First-principles data

HSE gives the Hf-Cl pair (HfAl–ClO) in sapphire (Al2O3) (charge +1, spin 1/2, about C1 symmetry, nucleus: Al with 5 O at 1.77 to 2.04 Å and 1 Cl at 2.13 Å, 4.06 Å from the atom with the most spin) (remark: the isotropic part lacks core polarization) a principal ²⁷Al hyperfine value (smallest in size) of 44.4 MHz, a principal ²⁷Al hyperfine value (middle in size) of 44.6 MHz and a principal ²⁷Al hyperfine value (largest in size) of 51.5 MHz.
HSE gives the vacancy-Ge pair (VAl–GeAl) in wurtzite AlN (space group P63mc, no. 186) (charge 0, spin 1, about C1 symmetry, nucleus: Al with 4 N at 1.87 to 1.92 Å, 4.59 Å from the atom with the most spin) (remark: the isotropic part lacks core polarization) a principal ²⁷Al hyperfine value (smallest in size) of -12.9 MHz, a principal ²⁷Al hyperfine value (middle in size) of -14.1 MHz and a principal ²⁷Al hyperfine value (largest in size) of -14.3 MHz.